Relaxed structures from a DFT study of a neutral Y atom on In's site in clean InN(10-10)

They can include metastable forms and reference structures, such as a clean host or a free molecule. Learned potentials proposed many of the starting structures, and made any amorphous part.

A slab (H16In79N80Y), relaxed in r2SCAN+rVV10 with the first 48 atoms held:
176
Lattice="14.1508 0 0 0 11.4112 0 0 0 27.5" pbc="T T F"
H 0 5.147 6
H 3.538 5.147 6
H 7.075 5.147 6
H 10.613 5.147 6
H 0 10.852 6
H 3.538 10.852 6
H 7.075 10.852 6
H 10.613 10.852 6
H 0 2.487 6.701
H 3.538 2.487 6.701
H 7.075 2.487 6.701
H 10.613 2.487 6.701
H 0 8.193 6.701
H 3.538 8.193 6.701
H 7.075 8.193 6.701
H 10.613 8.193 6.701
In 0 0 7.658
In 3.538 0 7.658
In 7.075 0 7.658
In 10.613 0 7.658
N 0 2.165 7.658
N 3.538 2.165 7.658
N 7.075 2.165 7.658
N 10.613 2.165 7.658
In 0 5.706 7.658
In 3.538 5.706 7.658
In 7.075 5.706 7.658
In 10.613 5.706 7.658
N 0 7.87 7.658
N 3.538 7.87 7.658
N 7.075 7.87 7.658
N 10.613 7.87 7.658
In 1.769 2.853 8.68
In 5.307 2.853 8.68
In 8.844 2.853 8.68
In 12.382 2.853 8.68
N 1.769 5.018 8.68
N 5.307 5.018 8.68
N 8.844 5.018 8.68
N 12.382 5.018 8.68
In 1.769 8.558 8.68
In 5.307 8.558 8.68
In 8.844 8.558 8.68
In 12.382 8.558 8.68
N 1.769 10.723 8.68
N 5.307 10.723 8.68
N 8.844 10.723 8.68
N 12.382 10.723 8.68
N 1.77 2.14 10.702
N 5.307 2.14 10.702
N 8.843 2.14 10.702
N 12.382 2.141 10.703
In 1.768 5.672 10.72
In 5.307 5.672 10.721
In 8.845 5.672 10.72
In 12.382 5.671 10.721
N 1.768 7.846 10.702
N 5.307 7.846 10.702
N 8.845 7.846 10.702
N 12.382 7.846 10.703
In 1.769 11.377 10.72
In 5.307 11.378 10.72
In 8.845 11.378 10.72
In 12.382 11.378 10.721
In 0.002 2.831 11.738
In 3.538 2.831 11.738
In 7.075 2.831 11.738
In 10.612 2.831 11.738
In 0 8.536 11.738
In 3.537 8.536 11.737
In 7.076 8.536 11.737
In 10.613 8.536 11.738
N 0 4.994 11.756
N 3.537 4.994 11.754
N 7.076 4.994 11.754
N 10.613 4.994 11.756
N 0 10.7 11.755
N 3.538 10.699 11.753
N 7.076 10.699 11.753
N 10.613 10.699 11.755
N 0.005 2.139 13.779
N 3.54 2.138 13.778
N 7.074 2.138 13.778
N 10.608 2.139 13.779
In 0.002 5.677 13.797
In 3.537 5.676 13.795
In 7.076 5.676 13.795
In 10.611 5.677 13.797
N 0.002 7.844 13.78
N 3.537 7.844 13.778
N 7.076 7.844 13.778
N 10.611 7.844 13.78
In 0 11.384 13.795
In 3.537 11.384 13.793
In 7.076 11.384 13.793
In 10.613 11.384 13.795
In 1.775 2.833 14.801
In 5.307 2.829 14.801
In 8.838 2.833 14.801
In 12.382 2.834 14.786
N 1.77 4.995 14.819
N 5.307 4.991 14.812
N 8.844 4.995 14.819
N 12.382 4.996 14.817
In 1.771 8.537 14.797
In 5.307 8.54 14.791
In 8.842 8.537 14.797
In 12.382 8.537 14.792
N 1.769 10.699 14.815
N 5.307 10.701 14.812
N 8.844 10.7 14.815
N 12.382 10.699 14.816
N 1.79 2.142 16.849
N 5.307 2.134 16.848
N 8.824 2.142 16.849
N 12.382 2.133 16.831
N 1.77 7.838 16.847
N 5.307 7.836 16.835
N 8.844 7.838 16.847
N 12.382 7.841 16.842
In 1.77 5.666 16.879
In 5.307 5.667 16.865
In 8.843 5.666 16.879
In 12.382 5.669 16.874
In 1.771 11.383 16.867
In 5.307 11.377 16.866
In 8.842 11.383 16.867
In 12.382 11.376 16.872
In 0.003 2.841 17.806
In 10.61 2.841 17.806
In 3.543 8.53 17.829
In 7.07 8.53 17.829
In 0.001 8.559 17.817
In 10.613 8.558 17.817
In 3.561 2.865 17.86
In 7.052 2.865 17.86
N -0.001 4.996 17.887
N 3.541 5.02 17.891
N 7.073 5.02 17.891
N 10.614 4.997 17.887
N 0.003 10.712 17.886
N 3.539 10.687 17.87
N 7.074 10.687 17.87
N 10.61 10.712 17.886
N 3.528 2.14 19.918
N 7.085 2.14 19.918
N 10.627 2.116 19.896
N 14.137 2.116 19.896
N 0.001 7.83 19.904
N 3.583 7.824 19.938
N 7.03 7.824 19.938
N 10.612 7.83 19.904
In 3.602 5.639 20.025
In 7.011 5.639 20.024
In 0.005 5.679 20.002
In 10.608 5.679 20.002
In -0.001 11.373 20.01
In 3.492 11.398 19.951
In 7.121 11.398 19.951
In 10.614 11.373 20.01
In 1.749 3.023 20.626
In 8.865 3.023 20.626
In 12.382 3.014 20.658
In 1.784 8.685 20.661
In 8.829 8.685 20.661
In 12.382 8.707 20.67
In 5.307 8.824 20.682
N 5.307 4.766 20.867
N 1.786 5.042 20.934
N 8.828 5.043 20.934
N 12.382 5.034 20.942
N 1.77 10.709 20.943
N 8.843 10.709 20.943
N 5.307 10.87 20.945
N 12.382 10.727 20.952
Y 5.307 2.69 21.131

A slab (H16In79N80Y), relaxed in r2SCAN+rVV10 with the first 48 atoms held:
176
Lattice="14.1508 0 0 0 11.4112 0 0 0 27.5" pbc="T T F"
H 0 5.147 6
H 3.538 5.147 6
H 7.075 5.147 6
H 10.613 5.147 6
H 0 10.852 6
H 3.538 10.852 6
H 7.075 10.852 6
H 10.613 10.852 6
H 0 2.487 6.701
H 3.538 2.487 6.701
H 7.075 2.487 6.701
H 10.613 2.487 6.701
H 0 8.193 6.701
H 3.538 8.193 6.701
H 7.075 8.193 6.701
H 10.613 8.193 6.701
In 0 0 7.658
In 3.538 0 7.658
In 7.075 0 7.658
In 10.613 0 7.658
N 0 2.165 7.658
N 3.538 2.165 7.658
N 7.075 2.165 7.658
N 10.613 2.165 7.658
In 0 5.706 7.658
In 3.538 5.706 7.658
In 7.075 5.706 7.658
In 10.613 5.706 7.658
N 0 7.87 7.658
N 3.538 7.87 7.658
N 7.075 7.87 7.658
N 10.613 7.87 7.658
In 1.769 2.853 8.68
In 5.307 2.853 8.68
In 8.844 2.853 8.68
In 12.382 2.853 8.68
N 1.769 5.018 8.68
N 5.307 5.018 8.68
N 8.844 5.018 8.68
N 12.382 5.018 8.68
In 1.769 8.558 8.68
In 5.307 8.558 8.68
In 8.844 8.558 8.68
In 12.382 8.558 8.68
N 1.769 10.723 8.68
N 5.307 10.723 8.68
N 8.844 10.723 8.68
N 12.382 10.723 8.68
N 1.769 2.141 10.703
N 5.306 2.141 10.703
N 8.844 2.141 10.703
N 12.382 2.141 10.703
In 1.769 5.672 10.72
In 5.306 5.672 10.72
In 8.844 5.671 10.72
In 12.382 5.671 10.72
N 1.769 7.846 10.702
N 5.306 7.846 10.702
N 8.844 7.846 10.702
N 12.382 7.846 10.702
In 1.769 11.377 10.721
In 5.306 11.377 10.721
In 8.845 11.378 10.721
In 12.382 11.378 10.721
In 0.001 2.831 11.738
In 3.538 2.831 11.739
In 7.075 2.831 11.738
In 10.613 2.83 11.739
In 0 8.536 11.737
In 3.538 8.537 11.738
In 7.075 8.536 11.737
In 10.613 8.537 11.736
N 0 4.994 11.753
N 3.538 4.994 11.755
N 7.075 4.994 11.753
N 10.613 4.993 11.753
N 0 10.7 11.754
N 3.538 10.7 11.756
N 7.076 10.7 11.754
N 10.613 10.7 11.756
N 0.002 2.139 13.78
N 3.538 2.139 13.781
N 7.074 2.139 13.78
N 10.613 2.138 13.781
In 0 5.677 13.794
In 3.538 5.678 13.796
In 7.075 5.677 13.794
In 10.613 5.677 13.794
N 0.001 7.844 13.777
N 3.538 7.845 13.78
N 7.075 7.844 13.777
N 10.613 7.844 13.775
In -0.001 11.384 13.794
In 3.538 11.383 13.797
In 7.076 11.384 13.794
In 10.613 11.382 13.798
In 1.77 2.832 14.799
In 5.305 2.832 14.799
In 8.843 2.832 14.796
In 12.383 2.832 14.796
N 1.768 4.994 14.816
N 5.307 4.994 14.816
N 8.844 4.993 14.814
N 12.382 4.993 14.814
In 1.769 8.539 14.795
In 5.307 8.539 14.795
In 8.845 8.538 14.791
In 12.382 8.538 14.791
N 1.766 10.701 14.815
N 5.309 10.701 14.815
N 8.843 10.7 14.818
N 12.383 10.7 14.818
N 1.777 2.135 16.849
N 5.299 2.135 16.849
N 8.843 2.133 16.845
N 12.383 2.132 16.844
N 1.765 7.843 16.844
N 5.31 7.843 16.844
N 8.843 7.839 16.836
N 12.383 7.839 16.837
In 1.762 5.675 16.87
In 5.313 5.675 16.87
In 8.843 5.669 16.869
In 12.383 5.669 16.869
In 1.772 11.372 16.871
In 5.303 11.372 16.871
In 8.842 11.374 16.876
In 12.385 11.374 16.876
In 0.003 2.833 17.829
In 7.072 2.833 17.829
In 3.538 2.87 17.833
In 10.613 2.852 17.818
In 10.613 8.544 17.82
In 3.538 8.555 17.822
In 7.079 8.565 17.819
In 14.148 8.565 17.819
N 3.538 5.022 17.88
N 7.077 4.988 17.88
N 10.613 5.005 17.884
N 14.149 4.988 17.88
N 0.002 10.72 17.901
N 3.538 10.702 17.88
N 7.074 10.719 17.901
N 10.613 10.699 17.878
N 0.02 2.116 19.928
N 7.055 2.116 19.928
N 10.613 2.117 19.9
N 3.538 2.221 19.944
N 7.113 7.816 19.887
N 10.613 7.817 19.909
N 14.113 7.816 19.887
N 3.538 7.856 19.924
In 3.538 5.699 19.991
In 7.104 5.674 19.989
In 10.613 5.663 20.009
In 14.122 5.674 19.989
In 7.085 11.363 20.042
In 10.613 11.378 19.99
In 14.141 11.363 20.042
Y 3.538 11.379 20.087
In 8.843 2.985 20.675
In 12.383 2.985 20.675
In 1.755 3.08 20.689
In 5.32 3.08 20.689
In 1.727 8.634 20.717
In 5.349 8.634 20.716
In 8.856 8.715 20.678
In 12.37 8.715 20.678
N 8.85 5.005 20.947
N 12.376 5.005 20.947
N 1.757 5.103 20.949
N 5.318 5.103 20.949
N 1.708 10.641 21.001
N 5.367 10.642 21.002
N 8.867 10.734 20.955
N 12.36 10.734 20.955

A slab (H16In79N80Y), relaxed in r2SCAN+rVV10 with the first 48 atoms held:
176
Lattice="14.1508 0 0 0 11.4112 0 0 0 27.5" pbc="T T F"
H 0 5.147 6
H 3.538 5.147 6
H 7.075 5.147 6
H 10.613 5.147 6
H 0 10.852 6
H 3.538 10.852 6
H 7.075 10.852 6
H 10.613 10.852 6
H 0 2.487 6.701
H 3.538 2.487 6.701
H 7.075 2.487 6.701
H 10.613 2.487 6.701
H 0 8.193 6.701
H 3.538 8.193 6.701
H 7.075 8.193 6.701
H 10.613 8.193 6.701
In 0 0 7.658
In 3.538 0 7.658
In 7.075 0 7.658
In 10.613 0 7.658
N 0 2.165 7.658
N 3.538 2.165 7.658
N 7.075 2.165 7.658
N 10.613 2.165 7.658
In 0 5.706 7.658
In 3.538 5.706 7.658
In 7.075 5.706 7.658
In 10.613 5.706 7.658
N 0 7.87 7.658
N 3.538 7.87 7.658
N 7.075 7.87 7.658
N 10.613 7.87 7.658
In 1.769 2.853 8.68
In 5.307 2.853 8.68
In 8.844 2.853 8.68
In 12.382 2.853 8.68
N 1.769 5.018 8.68
N 5.307 5.018 8.68
N 8.844 5.018 8.68
N 12.382 5.018 8.68
In 1.769 8.558 8.68
In 5.307 8.558 8.68
In 8.844 8.558 8.68
In 12.382 8.558 8.68
N 1.769 10.723 8.68
N 5.307 10.723 8.68
N 8.844 10.723 8.68
N 12.382 10.723 8.68
N 1.769 2.14 10.702
N 5.307 2.14 10.702
N 8.848 2.139 10.7
N 12.378 2.139 10.7
In 1.769 5.672 10.721
In 5.306 5.672 10.721
In 8.845 5.672 10.721
In 12.381 5.672 10.721
N 1.769 7.846 10.703
N 5.306 7.846 10.703
N 8.845 7.846 10.703
N 12.381 7.846 10.703
In 1.769 11.377 10.721
In 5.307 11.377 10.721
In 8.845 11.376 10.721
In 12.381 11.376 10.721
In 3.538 2.829 11.739
In 7.079 2.832 11.729
In 10.613 2.83 11.74
In 14.147 2.832 11.729
In 0 8.535 11.738
In 3.538 8.537 11.739
In 7.076 8.535 11.738
In 10.613 8.536 11.739
N 0 4.995 11.755
N 3.538 4.992 11.755
N 7.076 4.995 11.755
N 10.613 4.993 11.757
N -0.001 10.698 11.754
N 3.538 10.701 11.757
N 7.076 10.698 11.754
N 10.613 10.699 11.758
N 3.538 2.144 13.784
N 7.087 2.137 13.764
N 10.613 2.138 13.782
N 14.139 2.137 13.764
In 3.538 5.672 13.797
In 7.077 5.677 13.797
In 10.613 5.676 13.798
In 14.149 5.677 13.797
N 3.538 7.839 13.779
N 7.077 7.843 13.78
N 10.613 7.843 13.781
N 14.149 7.843 13.78
In -0.001 11.383 13.795
In 3.538 11.386 13.799
In 7.077 11.383 13.795
In 10.613 11.383 13.8
In 1.75 2.833 14.784
In 5.326 2.833 14.784
In 8.844 2.829 14.8
In 12.382 2.829 14.8
N 1.767 4.999 14.823
N 5.308 4.999 14.823
N 8.845 4.991 14.82
N 12.382 4.991 14.82
In 1.769 8.533 14.793
In 5.306 8.533 14.793
In 8.845 8.539 14.797
In 12.382 8.539 14.797
N 1.768 10.693 14.813
N 5.307 10.693 14.813
N 8.843 10.702 14.823
N 12.383 10.701 14.823
N 1.709 2.118 16.811
N 5.367 2.118 16.811
N 8.845 7.838 16.843
N 12.381 7.838 16.843
N 8.854 2.134 16.851
N 12.372 2.134 16.851
In 1.778 5.686 16.882
In 5.297 5.686 16.882
In 8.844 5.669 16.875
In 12.382 5.669 16.875
N 1.776 7.862 16.851
N 5.3 7.861 16.851
In 1.743 11.365 16.866
In 5.332 11.365 16.866
In 8.847 11.376 16.881
In 12.379 11.376 16.881
In 7.09 2.849 17.832
In 14.137 2.849 17.832
In 10.613 2.853 17.831
In 10.613 8.549 17.827
In 3.538 8.597 17.836
In 7.08 8.55 17.829
In 14.146 8.55 17.829
Y 3.538 2.763 17.888
N 0.003 5.006 17.889
N 3.538 4.999 17.891
N 7.073 5.006 17.889
N 10.613 5.006 17.893
N 7.085 10.702 17.903
N 10.613 10.702 17.892
N 14.141 10.702 17.903
N 3.538 10.777 17.921
N 0.014 2.123 19.935
N 7.062 2.123 19.935
N 10.613 2.115 19.916
N 3.538 7.829 19.911
N 7.085 7.818 19.913
N 10.613 7.824 19.917
N 14.141 7.818 19.913
In 3.538 5.673 20.003
In 7.082 5.666 20.008
In 10.613 5.67 20.015
In 14.144 5.666 20.008
In 0.005 11.375 20.022
In 7.071 11.375 20.022
In 10.613 11.373 20.01
N 3.538 2.115 20.104
In 3.538 11.369 20.102
In 8.847 2.993 20.684
In 12.38 2.993 20.684
In 1.761 8.683 20.686
In 5.314 8.683 20.686
In 8.846 8.709 20.681
In 12.381 8.709 20.681
In 1.752 3.011 20.784
In 5.324 3.011 20.783
N 1.765 5.045 20.959
N 5.311 5.045 20.96
N 8.846 5.015 20.951
N 12.38 5.015 20.951
N 1.753 10.7 20.979
N 5.323 10.7 20.98
N 8.845 10.731 20.953
N 12.381 10.731 20.953

A slab (H16In79N80Y), relaxed in r2SCAN+rVV10 with the first 48 atoms held:
176
Lattice="14.1508 0 0 0 11.4112 0 0 0 27.5" pbc="T T F"
H 0 5.147 6
H 3.538 5.147 6
H 7.075 5.147 6
H 10.613 5.147 6
H 0 10.852 6
H 3.538 10.852 6
H 7.075 10.852 6
H 10.613 10.852 6
H 0 2.487 6.701
H 3.538 2.487 6.701
H 7.075 2.487 6.701
H 10.613 2.487 6.701
H 0 8.193 6.701
H 3.538 8.193 6.701
H 7.075 8.193 6.701
H 10.613 8.193 6.701
In 0 0 7.658
In 3.538 0 7.658
In 7.075 0 7.658
In 10.613 0 7.658
N 0 2.165 7.658
N 3.538 2.165 7.658
N 7.075 2.165 7.658
N 10.613 2.165 7.658
In 0 5.706 7.658
In 3.538 5.706 7.658
In 7.075 5.706 7.658
In 10.613 5.706 7.658
N 0 7.87 7.658
N 3.538 7.87 7.658
N 7.075 7.87 7.658
N 10.613 7.87 7.658
In 1.769 2.853 8.68
In 5.307 2.853 8.68
In 8.844 2.853 8.68
In 12.382 2.853 8.68
N 1.769 5.018 8.68
N 5.307 5.018 8.68
N 8.844 5.018 8.68
N 12.382 5.018 8.68
In 1.769 8.558 8.68
In 5.307 8.558 8.68
In 8.844 8.558 8.68
In 12.382 8.558 8.68
N 1.769 10.723 8.68
N 5.307 10.723 8.68
N 8.844 10.723 8.68
N 12.382 10.723 8.68
N 1.767 2.143 10.704
N 5.307 2.14 10.703
N 8.846 2.143 10.704
N 12.382 2.141 10.703
In 1.768 5.671 10.721
In 5.307 5.672 10.721
In 8.845 5.671 10.721
In 12.382 5.672 10.721
N 1.766 7.845 10.702
N 5.307 7.847 10.704
N 8.847 7.845 10.702
N 12.382 7.846 10.703
In 1.762 11.38 10.717
In 5.307 11.377 10.719
In 8.852 11.38 10.717
In 12.382 11.377 10.722
In -0.001 2.831 11.741
In 3.538 2.831 11.739
In 7.076 2.831 11.739
In 10.614 2.832 11.741
In -0.001 8.535 11.74
In 3.535 8.537 11.735
In 7.078 8.537 11.735
In 10.614 8.535 11.74
N 3.53 10.699 11.74
N 7.083 10.699 11.74
N -0.001 4.995 11.758
N 3.537 4.993 11.755
N 7.076 4.993 11.755
N 10.614 4.995 11.758
N 10.615 10.699 11.759
N 14.149 10.699 11.759
N -0.001 2.137 13.782
N 3.541 2.141 13.783
N 7.072 2.141 13.783
N 10.614 2.137 13.782
In 0 5.677 13.8
In 3.531 5.678 13.796
In 7.082 5.678 13.796
In 10.613 5.677 13.8
N 0 7.845 13.783
N 3.528 7.841 13.776
N 7.085 7.841 13.776
N 10.614 7.845 13.782
In -0.001 11.382 13.801
In 3.534 11.381 13.776
In 7.079 11.381 13.776
In 10.615 11.382 13.801
In 1.769 2.826 14.8
In 8.845 2.826 14.8
In 12.382 2.833 14.8
In 5.307 2.859 14.799
N 1.767 4.989 14.821
N 5.307 5.021 14.822
N 8.846 4.989 14.821
N 12.382 4.995 14.823
In 1.767 8.543 14.8
In 5.307 8.526 14.776
In 8.846 8.543 14.8
In 12.382 8.537 14.802
N 1.77 10.707 14.826
N 5.307 10.681 14.759
N 8.843 10.707 14.826
N 12.382 10.699 14.826
N 12.382 2.136 16.847
N 1.754 7.835 16.843
N 8.859 7.835 16.843
N 12.382 7.838 16.85
N 1.771 2.137 16.852
N 8.842 2.137 16.852
N 5.307 2.194 16.854
In 1.759 5.67 16.876
In 5.307 5.693 16.882
In 8.854 5.67 16.876
In 12.382 5.668 16.881
N 5.307 7.881 16.855
In 1.744 11.373 16.893
Y 5.307 11.355 16.898
In 8.869 11.373 16.893
In 12.382 11.378 16.883
In -0.001 2.845 17.833
In 10.614 2.845 17.833
In 3.532 2.882 17.834
In 7.081 2.882 17.834
In 10.618 8.553 17.835
In 14.146 8.553 17.835
N 3.534 5.035 17.9
N 7.079 5.034 17.9
N 10.616 4.998 17.897
N 14.148 4.999 17.897
In 3.509 8.531 17.852
In 7.105 8.531 17.852
N 3.466 10.675 17.943
N 7.147 10.675 17.943
N 10.629 10.706 17.909
N 14.135 10.706 17.909
N 3.531 2.119 19.916
N 7.082 2.119 19.917
N 10.615 2.116 19.921
N 14.149 2.116 19.921
N 0.003 7.826 19.923
N 3.531 7.824 19.945
N 7.082 7.824 19.945
N 10.61 7.826 19.923
In 0.001 5.672 20.016
In 3.536 5.671 20.032
In 7.077 5.672 20.031
In 10.612 5.672 20.015
In 3.505 11.373 20.044
In 7.108 11.373 20.044
In 10.615 11.373 20.031
In 14.149 11.373 20.031
In 1.765 3.001 20.687
In 5.306 2.987 20.683
In 8.848 3.001 20.687
In 12.382 3.003 20.684
In 1.763 8.715 20.704
In 5.307 8.718 20.68
In 8.85 8.715 20.704
In 12.382 8.704 20.689
N 5.307 10.741 20.938
N 1.765 5.021 20.96
N 5.307 5.008 20.952
N 8.848 5.021 20.96
N 12.382 5.024 20.951
N 1.75 10.733 21.014
N 8.863 10.733 21.014
N 12.382 10.723 20.969

A slab (H16In79N80Y), relaxed in r2SCAN+rVV10 with the first 48 atoms held:
176
Lattice="14.1508 0 0 0 11.4112 0 0 0 27.5" pbc="T T F"
H 0 5.147 6
H 3.538 5.147 6
H 7.075 5.147 6
H 10.613 5.147 6
H 0 10.852 6
H 3.538 10.852 6
H 7.075 10.852 6
H 10.613 10.852 6
H 0 2.487 6.701
H 3.538 2.487 6.701
H 7.075 2.487 6.701
H 10.613 2.487 6.701
H 0 8.193 6.701
H 3.538 8.193 6.701
H 7.075 8.193 6.701
H 10.613 8.193 6.701
In 0 0 7.658
In 3.538 0 7.658
In 7.075 0 7.658
In 10.613 0 7.658
N 0 2.165 7.658
N 3.538 2.165 7.658
N 7.075 2.165 7.658
N 10.613 2.165 7.658
In 0 5.706 7.658
In 3.538 5.706 7.658
In 7.075 5.706 7.658
In 10.613 5.706 7.658
N 0 7.87 7.658
N 3.538 7.87 7.658
N 7.075 7.87 7.658
N 10.613 7.87 7.658
In 1.769 2.853 8.68
In 5.307 2.853 8.68
In 8.844 2.853 8.68
In 12.382 2.853 8.68
N 1.769 5.018 8.68
N 5.307 5.018 8.68
N 8.844 5.018 8.68
N 12.382 5.018 8.68
In 1.769 8.558 8.68
In 5.307 8.558 8.68
In 8.844 8.558 8.68
In 12.382 8.558 8.68
N 1.769 10.723 8.68
N 5.307 10.723 8.68
N 8.844 10.723 8.68
N 12.382 10.723 8.68
N 1.772 2.147 10.707
N 5.303 2.146 10.707
N 8.845 2.14 10.704
N 12.381 2.14 10.704
In 1.762 5.671 10.721
In 5.314 5.671 10.721
In 8.844 5.672 10.722
In 12.382 5.672 10.722
N 1.758 7.842 10.701
N 5.317 7.842 10.701
N 8.844 7.848 10.704
N 12.382 7.848 10.704
In 1.765 11.379 10.71
In 5.31 11.379 10.71
In 8.845 11.376 10.723
In 12.382 11.376 10.723
In -0.001 2.826 11.744
In 7.077 2.826 11.744
In 10.613 2.832 11.741
In 3.538 2.86 11.744
In 3.538 8.522 11.719
In 7.077 8.541 11.744
In 10.613 8.535 11.743
In 14.149 8.541 11.744
N 3.538 10.677 11.698
N 3.538 5.023 11.761
N 7.078 4.989 11.76
N 10.613 4.995 11.759
N 14.148 4.989 11.76
N 0 10.707 11.767
N 7.076 10.707 11.767
N 10.613 10.699 11.759
N 0 2.141 13.79
N 7.075 2.141 13.79
N 10.613 2.142 13.783
N 3.538 2.19 13.789
In 3.538 5.701 13.807
In 7.084 5.676 13.8
In 10.613 5.675 13.802
In 14.142 5.676 13.8
N 7.089 7.839 13.781
N 10.613 7.841 13.784
N 14.137 7.839 13.781
N 3.538 7.887 13.793
Y 3.538 11.356 13.819
In 7.103 11.381 13.818
In 10.613 11.386 13.8
In 14.123 11.381 13.818
In 8.846 2.832 14.807
In 12.38 2.832 14.807
In 1.765 2.86 14.808
In 5.311 2.86 14.808
N 1.766 5.021 14.83
N 5.31 5.021 14.83
N 8.847 4.993 14.83
N 12.379 4.993 14.83
In 1.74 8.522 14.824
In 5.336 8.522 14.824
In 8.85 8.538 14.807
In 12.376 8.538 14.807
N 8.864 10.699 14.838
N 12.362 10.699 14.838
N 1.696 10.675 14.876
N 5.379 10.675 14.876
N 1.765 2.136 16.853
N 5.31 2.137 16.853
N 8.846 2.133 16.855
N 12.381 2.133 16.855
In 1.767 5.669 16.897
In 5.309 5.669 16.897
In 8.845 5.67 16.886
In 12.381 5.67 16.886
N 1.765 7.836 16.873
N 5.311 7.836 16.873
N 8.845 7.84 16.856
N 12.381 7.84 16.856
In 1.743 11.373 16.914
In 5.333 11.373 16.914
In 8.849 11.374 16.895
In 12.377 11.374 16.895
In 3.538 2.84 17.835
In 7.079 2.846 17.84
In 10.613 2.847 17.838
In 14.147 2.846 17.84
In 3.538 8.558 17.838
In 7.082 8.554 17.846
In 10.613 8.553 17.841
In 14.145 8.554 17.846
N 3.538 4.995 17.901
N 7.08 4.999 17.904
N 10.613 5.001 17.902
N 14.147 5 17.904
N 3.538 10.714 17.9
N 7.094 10.707 17.932
N 10.613 10.706 17.915
N 14.133 10.707 17.932
N 3.538 2.118 19.926
N 7.077 2.12 19.931
N 10.613 2.118 19.927
N 14.149 2.12 19.93
N 3.538 7.826 19.925
N 7.079 7.825 19.933
N 10.613 7.826 19.928
N 14.147 7.825 19.933
In 3.538 5.672 20.019
In 7.078 5.671 20.024
In 10.613 5.672 20.021
In 14.149 5.671 20.024
In 3.538 11.376 20.026
In 7.083 11.377 20.046
In 10.613 11.375 20.034
In 14.143 11.377 20.046
In 1.769 3.003 20.688
In 5.306 3.003 20.688
In 8.846 3.004 20.692
In 12.38 3.004 20.692
In 1.768 8.706 20.691
In 5.307 8.706 20.69
In 8.847 8.708 20.699
In 12.38 8.708 20.699
N 1.769 5.024 20.957
N 5.306 5.024 20.956
N 8.846 5.025 20.962
N 12.38 5.024 20.962
N 1.77 10.727 20.964
N 5.305 10.726 20.964
N 8.85 10.727 20.984
N 12.376 10.727 20.984
